Computed values

1. gas-phase dissociative ionization e⁻ + Al(EtCp)Me → AlMe + EtCp⁺ + 2 e⁻: PBE0-D3(BJ)//ωB97X-D3(BJ) (remark: not checked against measurements; a ground state's spin is unsure) thermodynamic energy threshold E_thr at 0 K 9.90 eV
2. gas-phase ion-pair formation e⁻ + ZrCp2Me2 → ZrCp2Me⁺ + CH3⁻ + e⁻: ωB97M-V//ωB97X-D3(BJ) (remark: not checked against measurements) thermodynamic energy threshold E_thr at 0 K 8.30 eV
3. gas-phase dissociative ionization e⁻ + Al(vinyl)Cl2 → AlCl2 + C2H3⁺ + 2 e⁻: ωB97M-V//ωB97X-D3(BJ) (remark: not checked against measurements) thermodynamic energy threshold E_thr at 0 K 12.46 eV
4. the gas-phase dissociative electron attachment e⁻ + W(CO)4(NCMe) → W(CO)3(NCMe)⁻ + CO, NCMe: acetonitrile: B2GP-PLYP-D3(BJ)//ωB97X-D3(BJ) (remark: not checked against measurements) thermodynamic energy threshold E_thr at 0 K 0.35 eV
5. the gas-phase dissociative electron attachment e⁻ + Li(OAc) → Li + OAc⁻: r²SCAN-D4//ωB97X-D3(BJ) (remark: not checked against measurements) thermodynamic energy threshold E_thr at 0 K 1.91 eV
6. dipolar dissociation (DD) channel e⁻ + Se(NCO)2 → [NCO]⁻ + [Se(NCO)]⁺ + e⁻ (gas phase): ωB97M-V//ωB97X-D3(BJ) (remark: not checked against measurements) thermodynamic energy threshold E_thr at 0 K 8.00 eV
7. the gas-phase ion-pair formation e⁻ + SiHMe(OEt)2 → SiH(OEt)2⁺ + CH3⁻ + e⁻: B2GP-PLYP-D3(BJ)//ωB97X-D3(BJ) (remark: not checked against measurements) thermodynamic energy threshold E_thr at 0 K 10.08 eV
8. the gas-phase ion-pair formation e⁻ + HfMeF3 → HfF3⁺ + CH3⁻ + e⁻: CCSD(T)//ωB97X-D3(BJ) (remark: not checked against measurements) thermodynamic energy threshold E_thr at 0 K 11.39 eV
9. gas-phase dissociative ionization e⁻ + SnMe2Br2 → SnMe2Br + Br⁺ + 2 e⁻: B2GP-PLYP-D3(BJ)//ωB97X-D3(BJ) (remark: not checked against measurements) thermodynamic energy threshold E_thr at 0 K 15.14 eV
10. the gas-phase dissociative electron attachment e⁻ + Nb(O)Me → NbMe⁻ + O: PBE0-D3(BJ)//ωB97X-D3(BJ) (remark: not checked against measurements; a ground state's spin is unsure) thermodynamic energy threshold E_thr at 0 K 6.86 eV
11. electron-induced dipolar dissociation of gaseous MoFCl5 into F⁻ and MoCl5⁺: r²SCAN-D4//ωB97X-D3(BJ) (remark: not checked against measurements) thermodynamic energy threshold E_thr at 0 K 8.85 eV
12. the gas-phase dissociative ionization e⁻ + AsH2(OtBu) → AsH(OtBu)⁺ + H + 2 e⁻: r²SCAN-D4//ωB97X-D3(BJ) (remark: not checked against measurements) thermodynamic energy threshold E_thr at 0 K 10.37 eV
13. process e⁻ + MoCl5(NCO) → MoCl5 + NCO⁻ (dissociative attachment, gas phase): r²SCAN-D4//ωB97X-D3(BJ) (remark: not checked against measurements) thermodynamic energy threshold E_thr at 0 K -1.39 eV
14. gas-phase electron-impact dissociative ionization (LiCl)2 + e⁻ → LiCl⁺ + LiCl + 2e⁻: B2GP-PLYP-D3(BJ)//ωB97X-D3(BJ) (remark: not checked against measurements) thermodynamic energy threshold E_thr at 0 K 11.84 eV
15. gas-phase dissociative ionization e⁻ + RhCp(PH3) → Rh(PH3)⁺ + Cp + 2 e⁻: B2GP-PLYP-D3(BJ)//ωB97X-D3(BJ) (remark: not checked against measurements; a ground state's spin is unsure) thermodynamic energy threshold E_thr at 0 K 9.89 eV
16. the gas-phase dissociative electron attachment e⁻ + GaMe3(CO) → GaMe2(CO)⁻ + CH3: r²SCAN-D4//ωB97X-D3(BJ) (remark: not checked against measurements) thermodynamic energy threshold E_thr at 0 K 1.61 eV
17. the gas-phase dissociative ionization e⁻ + LuCl2 → LuCl⁺ + Cl + 2 e⁻: PBE0-D3(BJ)//ωB97X-D3(BJ) (remark: not checked against measurements) thermodynamic energy threshold E_thr at 0 K 11.51 eV
18. the gas-phase dissociative ionization e⁻ + HNiPr2 → (CH3)2CHNHC(CH3)2 + H⁺ + 2 e⁻, parent molecule: diisopropylamine: CCSD(T)//ωB97X-D3(BJ) thermodynamic energy threshold E_thr at 0 K 17.43 eV
19. gas-phase electron-impact dissociative ionization e + IrH(CO)2 → IrH(CO)⁺ + CO + 2e: CCSD(T)//ωB97X-D3(BJ) (remark: not checked against measurements) thermodynamic energy threshold E_thr at 0 K 10.35 eV
20. dissociative ionization of gaseous GeClBr into GeBr + Cl⁺ + 2 e⁻ by electron impact: PBE0-D3(BJ)//ωB97X-D3(BJ) (remark: not checked against measurements) thermodynamic energy threshold E_thr at 0 K 17.00 eV
21. gas-phase ion-pair formation e⁻ + InH2Ph → InHPh⁺ + H⁻ + e⁻: ωB97M-V//ωB97X-D3(BJ) (remark: not checked against measurements) thermodynamic energy threshold E_thr at 0 K 8.45 eV
22. Al(GeH3)Cl⁻ formation by electron attachment to gas-phase Al(GeH3)Cl2 with loss of a neutral chlorine atom: r²SCAN-D4//ωB97X-D3(BJ) (remark: not checked against measurements) thermodynamic energy threshold E_thr at 0 K 3.07 eV
23. gas-phase dissociative ionization e⁻ + Et2S2 → CH3CH2SSCH2⁺ (rearranged) + CH3 + 2 e⁻, parent molecule: diethyl disulfide: CCSD(T)//ωB97X-D3(BJ) (remark: not checked against measurements) thermodynamic energy threshold E_thr at 0 K 10.24 eV
24. fragmentation of a free SiCl molecule into Si⁺ + Cl⁻ by inelastic electron scattering: PBE0-D3(BJ)//ωB97X-D3(BJ) (remark: not checked against measurements) thermodynamic energy threshold E_thr at 0 K 9.09 eV